Calculated properties

* post-reaction complex of the gas-phase protolysis RhF5I + HI → RhF4I2 + HF, doublet: ωB97X-D3(BJ) (remark: spin-contaminated) r_F–H (extra reactant–reactant bond) 1.41 Å, MBO of the extra F–H bond between the two reactants 0.19, bond length d_I–I of the additional intermolecular bond between the reactants 5.19 Å, Mayer bond order of the additional I–I bond between the two reactants 0.14, net Hirshfeld charge on the first reactant moiety -0.49 e, fragment spin population of reactant 1 0.04